Simulation summary

| Formula | Symmetry | Method | Remark | Largest atomic moment [μB] | Magnetisation [T] | Size of the spin polarisation at Fermi level [%] |
|---|---|---|---|---|---|---|
| Mn2Co3Ni9P7 | P-6 | r2SCAN meta-GGA | the magnetic order is undecided | 3.91 | 0.25 | 15 |